DFT results

At the r2SCAN level, cubic Ca₃Cu₄Al₄ (space group I4̄3m) shows a Ca 3d projected DOS at the Fermi level (states/eV per Ca atom) of 0.93, a Cu 3d projected DOS at the Fermi level (states/eV per Cu atom) of 0.10 and an Al 3p projected DOS at the Fermi level (states/eV per Al atom) of 0.69.
According to r2SCAN, Nb4C2AsS (space group P-6m2) has a Nb 4d projected DOS at the Fermi level (states/eV per Nb atom) of 0.59, a C 2p projected DOS at the Fermi level (states/eV per C atom) of 0.076, an As 4s projected DOS at the Fermi level (states/eV per As atom) of 0.014, an As 4p projected DOS at the Fermi level (states/eV per As atom) of 0.17 and a S 3p projected DOS at the Fermi level (states/eV per S atom) of 0.16.
At the r2SCAN level, trigonal CoNi₂Ga₆ (space group P3̄m1) shows a Co 3d projected DOS at the Fermi level (states/eV per Co atom) of 1.12, a Ni 3d projected DOS at the Fermi level (states/eV per Ni atom) of 0.40, a Ga 4s projected DOS at the Fermi level (states/eV per Ga atom) of 0.048 and a Ga 4p projected DOS at the Fermi level (states/eV per Ga atom) of 0.30.
According to r2SCAN, Y3O (space group P6322) has an Y 4d projected DOS at the Fermi level (states/eV per Y atom) of 1.00 and an O 2p projected DOS at the Fermi level (states/eV per O atom) of 0.045.
At the r2SCAN level, orthorhombic Rh₃Pt₂Ga₃ (space group Immm) shows a Rh 4d projected DOS at the Fermi level (states/eV per Rh atom) of 0.93, a Pt 5d projected DOS at the Fermi level (states/eV per Pt atom) of 0.70, a Ga 4s projected DOS at the Fermi level (states/eV per Ga atom) of 0.038 and a Ga 4p projected DOS at the Fermi level (states/eV per Ga atom) of 0.14.
According to r2SCAN, orthorhombic BaIrGa₄ (space group Pmma) has a Ba 5d projected DOS at the Fermi level (states/eV per Ba atom) of 0.30, an Ir 5d projected DOS at the Fermi level (states/eV per Ir atom) of 0.35, a Ga 4s projected DOS at the Fermi level (states/eV per Ga atom) of 0.036 and a Ga 4p projected DOS at the Fermi level (states/eV per Ga atom) of 0.28.
According to r2SCAN, hexagonal Co₂NbGa (space group P6₃/mmc) has a Co 3d projected DOS at the Fermi level (states/eV per Co atom) of 0.28, a Nb 4d projected DOS at the Fermi level (states/eV per Nb atom) of 0.33, a Ga 4s projected DOS at the Fermi level (states/eV per Ga atom) of 0.008 and a Ga 4p projected DOS at the Fermi level (states/eV per Ga atom) of 0.12.
At the r2SCAN level, monoclinic Zr₂GaSn (space group P2₁/m) shows a Zr 4d projected DOS at the Fermi level (states/eV per Zr atom) of 0.73, a Ga 4s projected DOS at the Fermi level (states/eV per Ga atom) of 0.004, a Ga 4p projected DOS at the Fermi level (states/eV per Ga atom) of 0.078, a Sn 5s projected DOS at the Fermi level (states/eV per Sn atom) of 0.004 and a Sn 5p projected DOS at the Fermi level (states/eV per Sn atom) of 0.078.
At the r2SCAN level, tetragonal CrPdAl₂ (space group P4/mmm) shows a Cr 3d projected DOS at the Fermi level (states/eV per Cr atom) of 0.39, a Pd 4d projected DOS at the Fermi level (states/eV per Pd atom) of 0.15 and an Al 3p projected DOS at the Fermi level (states/eV per Al atom) of 0.18.
According to r2SCAN, Hf2N (space group I41/amd) has a Hf 5d projected DOS at the Fermi level (states/eV per Hf atom) of 0.57 and a N 2p projected DOS at the Fermi level (states/eV per N atom) of 0.084.
According to r2SCAN+rVV10, PdSbTe4 (space group P2/m) has a Pd 4d projected DOS at the Fermi level (states/eV per Pd atom) of 0.34, a Sb 5s projected DOS at the Fermi level (states/eV per Sb atom) of 0.14, a Sb 5p projected DOS at the Fermi level (states/eV per Sb atom) of 0.19, a Te 5s projected DOS at the Fermi level (states/eV per Te atom) of 0.026 and a Te 5p projected DOS at the Fermi level (states/eV per Te atom) of 0.50.
According to r2SCAN, orthorhombic Nb₂Ni₃Ga (space group Fmmm) has a Nb 4d projected DOS at the Fermi level (states/eV per Nb atom) of 0.67, a Ni 3d projected DOS at the Fermi level (states/eV per Ni atom) of 0.51, a Ga 4s projected DOS at the Fermi level (states/eV per Ga atom) of 0.033 and a Ga 4p projected DOS at the Fermi level (states/eV per Ga atom) of 0.18.